Q: What does r²SCAN+rVV10 give for neutral interstitial boron in Ti3FePd12 (P-6m2) (48-atom simulation cell, with respect to the elemental phases)?
A: The formation energy is 0.46 eV.

Q: What does r²SCAN+D3(BJ) give for the (10-10) face of Sc4RhPd2Ag (R-3m) (slab thickness = 5.3 Å)?
A: The E_vac − E_F is 3.38 eV.

Q: What does PET-OMAD-S (machine-learned potential) give for Cd4Sn3GeAs8 (I-4m2)?
A: The polycrystalline transverse sound velocity is 1.994 km s⁻¹ and the Debye temperature from elastic constants is 220.8 K.

Task: estimate the HISS result for Sc6ZnAl5 (Cmmm).
Answer: electronic DOS in a window of about ±0.4 eV centered on the Fermi energy 0.337 states/eV per atom

Q: What does PBEsol give for W2Pt4Ni3 (C2/m)?
A: The electronic DOS in a window of about ±0.4 eV centered on the Fermi energy is 0.562 states/eV per atom.

Task: estimate the PET-OMat-S (machine-learned potential) result for the (110) face of HfFeIrGa (F-43m) (slab thickness = 4.3 Å).
Answer: specific surface energy 1.68 J m-2

Q: What does PBEsol give for a neutral arsenic vacancy in SrAuAs (P63/mmc) (24-atom simulation cell, with respect to the elemental phases) (remark: doubtful)?
A: The formation energy is 2.57 eV.

Task: estimate the LDA result for MgGa2S2Se2 (P1).
Answer: harmonic mean of the directional hole effective masses 0.493 m₀

Q: What does rVV10 give for a neutral Sb-on-S antisite in Sb4Te2S (R-3m) (28-atom cell, from the pure elements)?
A: The formation energy is 1.27 eV.

Q: What does WC give for scandium substituting for barium in Ba2LaTaO6 (R-3) (1 out of 8)?
A: The net μ_spin per cell is 1 μ_B and the maximum atom-resolved spin moment is 0.400 μ_B.

Task: estimate the PBEsol result for boron substituting for nitrogen in theta-tantalum nitride (1 out of 18).
Answer: electronic DOS in a window of about ±0.4 eV centered on the Fermi energy 0.273 states/eV per atom

Task: estimate the r2SCAN result for a (10-10)-oriented slab of NaSrBi (~7 Å thick, indexed on the ordered crystal's axes).
Answer: theoretical smallest direct gap 0.407 eV

Q: What does HSE06 give for Zr3NbS8 (R-3m)?
A: The electronic DOS in a window of about ±0.4 eV centered on the Fermi energy is 0.292 states/eV per atom.

Task: estimate the r²SCAN+D3(BJ) result for the (001) face of aluminum antimonide (P42/mnm) (slab thickness = 10.9 Å).
Answer: IP 5.02 eV
As measured, AlSb (phase not stated) has an ionisation energy of 5.22 eV (photothreshold).

Q: What does r2SCAN give for Ti2AlN (P63/mmc)?
A: The ΔE_f is -1.30 eV per atom.

Task: estimate the SevenNet-l3i5 (machine-learned potential) result for the (100) face of LaRhSn2 (Cmcm) (slab thickness = 11.3 Å).
Answer: specific surface energy 0.75 J m-2